Calculated properties

formula & space group & system & method & remark & classical barrier to hole trapping by the defect in charge state +2, from configuration-coordinate curves [eV] & non-radiative hole-capture barrier by Marcus theory, starting from charge state +2 [eV] \\
\hline
monoclinic HfO2 & P21/c & F on O's site next to a vacancy of O, on the O site with 3 Hf neighbours at a mean 2.08 Å and the O site with 3 Hf neighbours at a mean 2.08 Å, net spin 0 μB at charge +3 and 1 μB at charge +2 & DD-r2SCAN & the pair isn't bound at some charges; the host also self-traps holes; such barriers missed their lab check, and real ones can be far lower & 1.47 & 1.22 \\